Simulation summary

A15 Nb3Ge, Au substituting for Nb (Au_Nb), 1 of 24 replaced / DFT-HSE06 / substitution energy: -0.15 eV